First-principles data

[transition-state theory on r2SCAN+rVV10] clean molybdenum (110) surface, MoO2Cl2 adsorbed on a full inhibitor layer of (dimethylamino)dimethyl(octyl)silane (bound by SiMe2(nOct)(NMe2) → SiC12H28N* + ½ H2; 2.6 per nm²), 1.54 nm² cell, gas at 10 Pa (remark: not checked against measurements; the adsorbed precursor is ionized, so this holds only at about one per cell; with estimated vibrations): log10 of the equilibrium fractional coverage by the intact molecule, ignoring reactions (400 °C) = -3.1
[HSE06-D3(BJ)//r2SCAN+rVV10] amorphous Si3N4 with 4.3 NH2 and 4.3 NH per nm², reaction Si(NCO)4 → SiC4N4O4* (in which the surface's Si-N bond parts), 1.16 nm² cell (remark: r2SCAN+rVV10 missed its lab check on barriers; its edge-sharing tetrahedra may be unusually reactive; one patch of a glass that a learned potential made; the adsorbed and transition states count from slightly different forms of the surface; the reference surface relaxed to a lower form; the slab has a lower form; the surface rearranged as it relaxed): activation barrier (from the adsorbed state) = 0.74 eV
[transition-state theory on optB88-vdW//r2SCAN+rVV10] TiN (100), bare, reaction [C4H9S]* + RuCpEt(CO)2 → [C4H9S]Ru(C5H5)Et(CO)* + CO (RuCpEt(CO)2 = dicarbonyl(cyclopentadienyl)(ethyl)ruthenium) at a full inhibitor layer of butanethiol (bound by BuSH → C4H9S* + ½ H2; 5.6 per nm²), less one molecule per cell,, 1.78 nm² cell, gas at 10 Pa (remark: not checked against measurements; a higher saddle may lie on the way; from a constrained structure, not a true saddle; its electronic state is in doubt; other bonds change too; the reference layer relaxed to a lower form; with estimated vibrations): log10 of the net rate per site in s⁻¹, ignoring competing reactions (150 °C) = -33.4, log10 of the net rate per site in s⁻¹, ignoring competing reactions (250 °C) = -27.4, log10 of the net rate per site in s⁻¹, ignoring competing reactions (350 °C) = -23.3
[transition-state theory on rev-vdW-DF2//r2SCAN+rVV10] methylated amorphous SiO2 (a model of SiOCH), with 2.8 Si-CH3 and 1.4 OH per nm², carrying the product of O-H* + CoCp2 → O-Co(C5H5)* + CpH, reaction Co(C5H5)* + H2 → CoH* + CpH, 1.45 nm² cell, gas at 10 Pa (remark: not checked against measurements; a spin crossing wasn't calculated; one patch of a glass that a learned potential made; the precursor's own reaction is doubtful; the product can fall back, so it assumes a further step that takes 1 s; the slab may have a lower form): log10 of the net rate per site in s⁻¹, ignoring competing reactions (150 °C) = -11.2, log10 of the net rate per site in s⁻¹, ignoring competing reactions (250 °C) = -11.1, log10 of the net rate per site in s⁻¹, ignoring competing reactions (350 °C) = -9.3, log10 of the net rate per site in s⁻¹, ignoring competing reactions (450 °C) = -7.0
[optB88-vdW//r2SCAN+rVV10] clean ruthenium (0001) surface, reaction [C4H11O3Si]H* + Hf(NMe2)4 → [C4H11O3Si]Hf(NMe2)3* + HNMe2 (Hf(NMe2)4 = tetrakis(dimethylamido)hafnium) at a full inhibitor layer of butyltrihydroxysilane (bound by Si(nBu)(OH)3 → SiC4H11O3* + ½ H2; 5.1 per nm²), 1.57 nm² cell (remark: not checked against measurements; a product has no bond to the surface, and might desorb): reaction energy (from the separated reactants to the adsorbed products) = 0.15 eV
[rev-vdW-DF2//r2SCAN+rVV10] amorphous HfO2 with 6.7 OH per nm², (cyclopentadienyl)trimethoxohafnium adsorbed on a full inhibitor layer of acetylacetone (enol) (bound by Hacac + OH* → C5H7O2* + H2O; 3.3 per nm²), less one molecule per cell,, 1.19 nm² cell (remark: not checked against measurements; one patch of a glass that a learned potential made): molecular adsorption energy (negative if bound) = -0.71 eV
[transition-state theory on r2SCAN+rVV10] Si0.5Ge0.5(100) carrying OH on the Si and H on the Ge of each dimer, alternately on either side of the row, MoCl5 adsorbed, 1.22 nm² cell, gas at 10 Pa (remark: not checked against measurements; one random arrangement of the alloy): log10 of the equilibrium fractional coverage by the intact molecule, ignoring reactions (250 °C) = 0.0
[r2SCAN+rVV10] clean tungsten (110) surface, reaction [C4H9S]* + MoO2(acac)2 → acac* + [C4H9S]MoO2(acac) (MoO2(acac)2 = bis(acetylacetonato)dioxomolybdenum) at a full inhibitor layer of butanethiol (bound by BuSH → C4H9S* + ½ H2; 6.1 per nm²), less one molecule per cell,, 1.48 nm² cell (remark: not checked against measurements; from a constrained structure, not a true saddle; its electronic state is in doubt; the reference layer relaxed to a lower form): transition-state energy (relative to the separated reactants) = 2.45 eV, activation barrier (from the adsorbed state) = 3.37 eV